First-principles data

RPBE gives a single Au adatom on Ta(110) under 1.5% of biaxial tension (remark: the same calculation in r2SCAN+rVV10 missed its lab check on metal adatoms) a ΔE_ads from the free atom (negative = exothermic) of -3.692 eV.
r2SCAN+rVV10 gives isolated Ir(ads) on biaxially strained Ag(111) (ε = −3%, compressive) (remark: this method missed its lab check on metal adatoms; functionals disagree on its spin) a ΔE_ads from the free atom (negative = exothermic) of -3.169 eV.
PBEsol gives a single Co adatom on Cu(111) with Pd in a quarter of its top layer (remark: the same calculation in r2SCAN+rVV10 missed its lab check on metal adatoms; the added element's arrangement is assumed) a ΔE_ads from the free atom (negative = exothermic) of -3.305 eV.
r2SCAN+rVV10 predicts that a single Al self-adatom on Al(111) under 3% biaxial tension (remark: this method missed its lab check on metal adatoms) has a ΔE_ads from the free atom (negative = exothermic) of -3.055 eV.
PBEsol predicts that a single Mo adatom on Ru(0001) with a quarter monolayer of I (remark: the same calculation in r2SCAN+rVV10 missed its lab check on metal adatoms; the added element's arrangement is assumed) has a ΔE_ads from the free atom (negative = exothermic) of -5.735 eV.